Computed values

* monoclinic Sc5In2N7 (C2/m), C2/m-ordered, unlike-pair fraction 48%: PBE E_rel (reference: C2/m ordering, 38% unlike pairs) 6.832 meV/atom
* monoclinic Ti5Cr2N7 (C2/m), C2/m-ordered, unlike-pair fraction 48%: SevenNet-0 (machine-learned potential) E_rel (reference: C2/m ordering, 38% unlike pairs) -2.228 meV/atom